Calculated properties

Q: What does r2SCAN meta-GGA give for neutral Ga_Al in a sheet of AlGaS3 (20 atoms per supercell)?
A: The electron affinity is 4.29 eV.